Simulation summary

We ran PET-OMat-S (machine-learned potential) on the (001) surface of Ni8InSn2 [Immm] (10.9 Å film) and found that its surface energy σ is 1.8 J/m^2.